DFT results

At the PBE level, KMo2S6 in Fd-3m (remark: doubtful) shows an electronic density of states near the Fermi level (within about 0.4 eV) of 0.605 states/eV per atom. At the RPBE level, a nanosheet of SnSTe shows an electronic density of states near the Fermi level (within about 0.2 eV) of 0.379 states/eV per atom. At the LDA level, MoTaS2Se2 in #187 shows an electronic density of states near the Fermi level (within about 0.2 eV) of 0.443 states/eV per atom. At the GW (G0W0 from PBE) level, HfSnS4 in #164 shows a calculated minimum direct band gap of 2.545 eV. Experimentally, InTe (tetragonal, I4/mcm) has a hole mass of 0.26 m_e. According to r2SCAN, InTe in P-6m2 has an orientationally averaged effective hole mass (harmonic average) of 0.151 m0. At the MACE-MPA-0+D3(BJ) (machine-learned potential) level, La5YO9 in P3m1 shows a volume per atom of 15.7 Å^3/atom. At the HSE06@PBE level, ordered AlP0.25As0.75 in #38 (+3.6% shear strain between [001] and [010]) shows a calculated minimum direct band gap of 1.934 eV. According to GFN1-xTB (tight binding), MnP-type NiSi (+0.5% uniaxial strain along [010]) (remark: doubtful: it relaxed to a cell whose proportions differ from the given one's by over 8%) has an E(ε) − E(0) of 0.099 meV per atom and a uniaxial normal stress (compression negative) of 0.198 GPa. At the EAM (force field) level, Ti2TaW3 in #156 (+1.6% biaxial strain in the (0001) plane) shows a volume per atom of 17.3 Å^3/atom. According to PBEsol, YSi2NbO8 in #119 (remark: doubtful) has an average electron effective mass of 2.23 m0. According to PET-MAD-S 1.6 (machine-learned potential), ordered GaP0.2As0.6Sb0.2 in #8 has a K0 of 62 GPa. According to r2SCAN+rVV10, PdAuAg2 in Pmm2 (remark: doubtful: the k-mesh, or the interpolation on it, may be too coarse) has an electronic density of states near the Fermi level (within about 0.2 eV) of 0.291 states/eV per atom and an average vF of 9.661 10⁵ m/s. According to SCAN, ordered Mg0.75Cd0.125Zn0.125Se in #65 (-1% biaxial strain in the (100) plane) has a calculated band gap Eg of 0.81 eV. According to CHGNet 0.3.0 (machine-learned potential), EuOs4Sb12 in Im-3 (+2% uniaxial strain along [111]) has an E(ε) − E(0) of -0.023 meV per atom and a uniaxial normal stress (compression negative) of -0.054 GPa. According to PBE+D3(BJ), AsGaSe2Te in #160 has an enthalpy of formation of -0.17 eV/atom. According to PBE, Al3PAsSb in Cm has an average electron effective mass of 0.33 m0. According to PBE, CaAl2Pb2 in P-3m1 has an electronic density of states near the Fermi level (within about 0.2 eV) of 0.197 states/eV per atom. According to PBEsol, Ta4C in #221 has a volume per atom of 15.8 Å^3/atom. According to PET-OMat-S (machine-learned potential), ordered Sn1.5Ge0.5SiN4 in #6 (+0.75% uniaxial strain along [010]) has an E(ε) − E(0) of 0.742 meV per atom and a uniaxial normal stress (compression negative) of 2.190 GPa. According to MACE-MPA-0 (machine-learned potential), SrAu2Se4 in I41/a has an enthalpy of formation of -0.59 eV/atom. At the PBEsol level, MoRu3 in #44 shows an electronic density of states near the Fermi level (within about 0.2 eV) of 0.844 states/eV per atom and an average vF of 4.956 10⁵ m/s. At the GFN1-xTB (tight binding) level, a nanosheet of PtSe2 (+1% uniaxial strain in its plane, at right angles to a shortest lattice vector) shows an E(ε) − E(0) of 0.577 meV per atom and a uniaxial stress as force per unit width (positive for tension) of 0.463 N/m. At the PBEsol level, ordered Ta0.5Nb0.5Te4 in #89 (remark: doubtful: it includes the strain energy of another functional's geometry) shows an enthalpy of formation of -0.28 eV/atom. At the PBE+D3(BJ) level, Cu2SiP2Cl2 in #42 shows a unit cell dimension a of 5.583 Å, a cell parameter along the b axis of 8.543 Å, a cell parameter along the c axis of 12.29 Å, a density ρ of 3.263 g/cc and a mean nearest-neighbor separation of 2.150 Å. According to PBEsol, a sheet of MoS2 (-2% biaxial strain in its plane) has a WF of 5.56 eV. At the PBE level, Mg4HfSnO8 in #10 shows an orientationally averaged effective hole mass (harmonic average) of 2.113 m0. According to LDA+U, ordered MgS0.25Se0.75 in #160 has a calculated minimum direct band gap of 2.568 eV. According to r2SCAN, Y2CuGa8 in #123 (-0.5% uniaxial strain along [100]) has an electronic density of states near the Fermi level (within about 0.4 eV) of 0.350 states/eV per atom, an E(ε) − E(0) of 0.136 meV per atom and a uniaxial normal stress (compression negative) of -0.553 GPa. According to PBE, Dy2FeSi2 in #12 has a unit cell dimension a of 10.51 Å, a cell parameter along the b axis of 4.135 Å, a cell parameter along the c axis of 9.969 Å and an angle between the a and c axes of the conventional cell of 119.5 deg. At the LDA level, ordered In0.4Ga0.6P in #160 shows an orientationally averaged effective hole mass (harmonic average) of 0.192 m0. At the PBE level, Cs5AuSb2 in #166 shows an enthalpy of formation of -0.46 eV/atom. At the r2SCAN level, MnFe2Ni3 in #10 shows an electronic density of states near the Fermi level (within about 0.2 eV) of 0.639 states/eV per atom, a spin polarisation near the Fermi level of -51.41 % and a maximum spin magnetic moment on a single atom of 3.614 μB.